When KAgCr₂O₇ (Pnma, no. 62) is calculated with DFT (r2SCAN), the ∂Eg/∂p is -61.0 meV/GPa, the computed band gap volume deformation potential is 1.73 eV, the computed direct band gap deformation potential ∂Eg,dir/∂ln V is 1.50 eV and the K is 28.4 GPa.
When Bi₄Nb₂O₁₁ (P1̄, no. 2) is calculated with DFT (r2SCAN), the ∂Eg/∂p is -69.9 meV/GPa, the computed band gap volume deformation potential is 5.01 eV, the computed direct band gap deformation potential ∂Eg,dir/∂ln V is 5.04 eV and the K is 71.7 GPa.
When SiP (P3̄m1, no. 164) is calculated with r²SCAN+rVV10, the ∂Eg/∂p is -406 meV/GPa, the computed band gap volume deformation potential is 9.93 eV and the K is 24.4 GPa.
We ran DFT (r2SCAN) on KAg₃S₂ (Fd3̄m, no. 227) and found that its ∂Eg/∂p is 26.8 meV/GPa, its computed band gap volume deformation potential is -0.65 eV, its computed direct band gap deformation potential ∂Eg,dir/∂ln V is -0.65 eV and its K is 24.1 GPa.